r²SCAN gives Sr₃Rh₂P (#167) a principal component of the electric field gradient at the strontium site of 8.12 ×10²¹ V/m², a strontium electric field gradient (EFG) asymmetry parameter of 0.12, an absolute value of eQV_zz/h at the strontium nucleus of 59.9 MHz, a highest Sr NQR frequency of 9.97 MHz, a principal component of the electric field gradient at the rhodium site of -8.88 ×10²¹ V/m² and a rhodium electric field gradient (EFG) asymmetry parameter of 0.00. r²SCAN+U predicts that Ni₂V₄O₉ (#9) has an average volume per atom of 9.9 A^3/atom. r²SCAN+rVV10 gives CsTl₂AgI₄ (#63) a principal component of the electric field gradient at the cesium site of 0.30 ×10²¹ V/m², a cesium electric field gradient (EFG) asymmetry parameter of 0.92, an absolute value of eQV_zz/h at the cesium nucleus of 0.025 MHz, a highest Cs NQR frequency of 0.005 MHz, a principal component of the electric field gradient at the thallium site of 2.47 ×10²¹ V/m² and a thallium electric field gradient (EFG) asymmetry parameter of 0.29. r²SCAN gives MgCr₃Pd₁₂ (#123) an average Bader volume per Mg atom of 5.4 Å³, an average Bader volume per Cr atom of 10.7 Å³ and an average Bader volume per Pd atom of 16.7 Å³. r²SCAN+rVV10 gives C₁₂H₁₂Cl₃N₂Sb (#2) a ∂E_g/∂p of -71.3 meV/GPa, a calculated band gap volume deformation potential of 0.88 eV, a calculated change in the smallest direct energy gap per unit volumetric strain of 0.88 eV and a B of 12.3 GPa. r²SCAN gives Li₂CeSe₃ (#12) a calculated bandgap of 1.09 eV. r²SCAN gives LaZn₂AlSi (#44) an optical reflectivity R at 450 nm of 56 %, an optical reflectivity R at 550 nm of 52 %, an optical reflectivity R at 633 nm of 54 % and an optical reflectivity R at 650 nm of 54 %. r²SCAN gives Ce₃Re₂N₆ (#139) a density of states at the Fermi energy including spin-orbit interaction of 1.14 per eV per atom. r²SCAN gives La₂Ag₄Ga₃Al (#115) a worst-axis ρ_0λ of 17.0 ×10⁻¹⁶ Ω m². r²SCAN gives LaMnN₂ (#59) an average Bader volume per La atom of 18.4 Å³, an average Bader volume per Mn atom of 9.0 Å³ and an average Bader volume per N atom of 13.1 Å³. r²SCAN predicts that Ag2PbGaF8 (P2/m) has a hole effective mass along [101] of 8.1 mₑ and a hole mass along the b-axis of 29 mₑ. HSE06 gives SrPmAgTe₃ (#11) (remark: 4f levels left out) a calculated minimum direct band gap of 1.22 eV, a calculated band-gap energy (incl. SOC) of 0.99 eV and a calculated smallest direct gap including spin–orbit coupling (SOC) of 1.07 eV. r²SCAN gives CaLaPtCu (#38) (remark: metallic, and in good metals electrons carry most of the heat) a Pugh's ratio B/G of 2.66, a longitudinal sound velocity of 3.50 km/s, a transverse sound velocity of 1.75 km/s, a mean sound speed of 1.96 km/s, a Debye temp. of 202 K and a minimum phonon thermal conductivity of 0.46 W/m-K. r²SCAN gives TaV₄B₆ (#65) a Fermi-level DOS projected onto Ta 5d orbitals (per eV per Ta atom) of 0.35, a Fermi-level DOS projected onto V 3d orbitals (per eV per V atom) of 0.70 and a Fermi-level DOS projected onto B 2p orbitals (per eV per B atom) of 0.051. r²SCAN gives MnBe₁₂ (#139) an interstitial electron count per f.u. of 13.63. r²SCAN gives NiPtCu (#107) a magnetic moment of 0.32 μB/atom. r²SCAN gives NdGeBO5 (P21/c) a number of electrons in occupied 2p states per B atom of 1.0, an occupied B 2p band center relative to the valence band maximum of -4.83 eV, a number of electrons in occupied 2p states per O atom of 4.9 and an occupied O 2p band center relative to the valence band maximum of -2.59 eV. r²SCAN+rVV10 gives SrCaS2 (P4/nmm) a Pugh's ratio B/G of 1.48, a longitudinal sound velocity of 5.90 km/s, a transverse sound velocity of 3.52 km/s, a mean sound speed of 3.89 km/s, a Debye temp. of 396 K and a minimum phonon thermal conductivity of 0.84 W/m-K. r²SCAN+rVV10 predicts that Rb₃Cu₂AuCl₈ (#164) has a density of states at the Fermi energy including spin-orbit interaction of 0.31 per eV per atom. r²SCAN+U+rVV10 predicts that Tl₂AgMnBr₅ (#36) has an E_above_hull of 32 meV atom⁻¹, a density ρ of 6.15 g/cc and a formation enthalpy with spin-orbit coupling of -0.884 eV/atom. r²SCAN predicts that Pd₂AgSb (#225) has a G of 24.7 GPa, a Young's modulus (Y) of 69.6 GPa, a Poisson ratio (ν) of 0.41, a density ρ of 10.7 g/cc, a B of 129 GPa and an elastic anisotropy index Aᵁ of 4.2. r²SCAN+rVV10 predicts that Pb₆BiSb₂I₃ (#12) has an average volume per atom of 36.0 A^3/atom. r²SCAN gives Na₄SrCl₆ (#63) an electron density-of-states effective mass of 0.52 mₑ, a conduction-band effective DOS at 300 K of 9.5e+18 per cm³, a gap to the next-higher conduction band of 0.00 eV, a hole effective mass of 3.2 mₑ, a hole density-of-states effective mass of 2.9 mₑ and an effective density of states in the valence band at 300 K of 1.2e+20 per cm³. r²SCAN+U predicts that KLi6UO6 (R-3m) has an electron density-of-states effective mass of 6.3 mₑ, a conduction-band effective DOS at 300 K of 4e+20 per cm³, an energy offset of the next same-spin conduction band of 0.02 eV, a ΔE from CBM to opposite-spin CBM of 0.18 eV, a hole density-of-states effective mass of 20 mₑ and an effective density of states in the valence band at 300 K of 2.3e+21 per cm³.